Calculated properties

crystal & symmetry & case & functional & remark & surface formation energy [J m⁻²] & experimental value \\
\hline
rock-salt vanadium(IV) carbide(001) surface & - & t_film = 18.8 Å & LDA & doubtful: it includes the strain energy of another functional's geometry & 1.73 & VC (Fm-3m): mean surface energy 1.35 J/m² \\
Ga3Al2As2Sb3(010) surface & Cm, #8 & t_film = 6.3 Å & MACE-MPA-0 (machine-learned potential) & - & 0.48 & - \\
dinickel boride (Ni2B) & I4/mcm, #140 & (100) surface, t_film = 9.9 Å & r2SCAN & - & 2.97 & - \\
ordered Ge0.5Si0.5O2(010) surface & Cmmm, #65 & t_film = 9.3 Å & PBE & - & 1.01 & - \\
Ti4C3N(11-20) surface & R-3m, #166 & t_film = 7.6 Å & PBEsol & - & 3.74 & - \\
ordered Mg0.5Zn0.5O(11-20) surface & R-3m, #166 & t_film = 7.5 Å & SevenNet-l3i5+D3(BJ) (machine-learned potential) & - & 2.14 & - \\
Ti2AgCu(110) surface & P4mm, #99 & t_film = 8.9 Å & PBEsol & - & 1.91 & - \\
Mo3CrN4(11-20) surface & P-6m2, #187 & t_film = 4.2 Å & r2SCAN & doubtful & 2.48 & - \\
Ta3CN2 & Amm2 & (010) surface, 13.7 Å film & PET-OMat-S (machine-learned potential) & - & 2.75 & - \\
PdIr(10-11) surface & R-3m, #166 & t_film = 9.4 Å & PBE & doubtful: it includes the strain energy of another functional's geometry & 1.89 & - \\
ordered Sc0.8Al0.2N(110) surface & I4/m, #87 & t_film = 9.8 Å & PET-OMAD-S (machine-learned potential) & - & 2.15 & - \\
niobium gallium carbide (Nb2GaC) & P63/mmc, #194 & (10-10) surface, t_film = 13.4 Å & LDA & - & 3.16 & - \\